DFT results

At the vdW-DF2 level, monoclinic Al$_{12}$Co$_2$Ni intermetallic in C2/m, No. 12 (remark: doubtful: it includes the strain energy of another functional's geometry) shows an energy of mixing from Al4Co and Al4Ni in the Cmmm structure of 20.94 meV/atom.